First-principles data

| Crystal | Space group | System | Functional | Remark | Density of states within about 0.4 eV of the Fermi level [states/eV per atom] |
|---|---|---|---|---|---|
| ScAl | R-3m | neutral hydrogen at an interstitial site, biaxial ε∥ = +4.5% on (111), 32 atoms/cell | PBE | - | 0.625 |
| GaAlPN | Pmm2 | neutral gallium-on-aluminum antisite, 32 atoms per supercell | r²SCAN | doubtful | 0.032 |